Mg3Pt4Zn (I4/mmm), neutral Zn vacancy, 32-atom cell, from the pure elements / PBEsol (remark: doubtful) / formation energy 2.13 eV
BaLaNO (Pmc2₁), neutral F interstitial, 32-atom cell / TM (remark: doubtful: the moment doesn't fit the electron count, so bands are partly filled on this k-mesh) / computed max. energy gap near E_F 1.063 eV / computed HOMO-LUMO energy gap ΔE_HL 0.000 eV
CoPt₇ (Fm3̄m) / MEAM (force field) / Voigt–Reuss–Hill shear modulus 69.89 GPa / Young's modulus (Voigt–Reuss–Hill average) 192.9 GPa / elastic constant C11 333.6 GPa / elastic constant C12 236.5 GPa / elastic constant C44 89.23 GPa / highest Γ-point phonon frequency of the simulation cell 198.3 cm⁻¹
Ti₂AlO (P6₃/mmc), neutral Ti-on-Al antisite, 32-atom cell, from the pure elements / SCAN+rVV10 (remark: doubtful: it includes the strain energy of another functional's geometry) / formation energy 0.22 eV